Computed values

PBEsol on HSE06 geometries predicts that Be on Ga's site next to Mg on Ga's site in wurtzite GaN [P63mc] (charge -1, spin 1/2, about C1 symmetry, nucleus: Ga with 4 N at 1.94 to 1.96 Å, 3.44 Å from the atom with the most spin) (remark: the sign means little, as η is near 1) has an e²qQ/h for ⁶⁹Ga of -6.29 MHz.